Computed values

## low-density amorphous InGaZnO₄ (5.53 g/cm³), H that isn't a hydroxyl's at an O vacancy holding one H (charge 0; with one electron trapped on metals)
LAK on r²SCAN geometries results
remark: not checked against measurements; a learned potential made the glass; such forms are almost never the stable ones; some sites may ionize in a larger cell
isotropic ¹H hyperfine coupling (mean over 16 sites): 52 MHz
isotropic ¹H hyperfine coupling (lowest of 16 sites): 4 MHz
isotropic ¹H hyperfine coupling (highest of 16 sites): 196 MHz
scatter (1σ) of the isotropic ¹H hyperfine coupling (over 16 sites): 49 MHz
isotropic ¹H hyperfine coupling (mean over the 3 sites where it's bonded to 1 Ga): 17 MHz
isotropic ¹H hyperfine coupling (mean over the 5 sites where it's bonded to 1 In and 1 Ga): 34 MHz